Simulation summary

compound, case, method, remark, mean effective coordination number of Sr, mean bond length of Sr [Å], mean Bader charge of Sr [e], shortest distance from Sr to O vacancy [Å], mean change in the bond vectors far from the dopants [Å]
unsupported (001) nanosheet comprising 6 cationic layers of m-ZrO2 (P21/c), "2×1 cell, bare, 1 Sr and 1 V_O per 54 Å² cell with Sr substituted for Zr, dopants in the middle layers", r2SCAN+rVV10, not checked against measurements; the doped film is only metastable, 6.5, 2.461, 1.60, 2.45, 0.11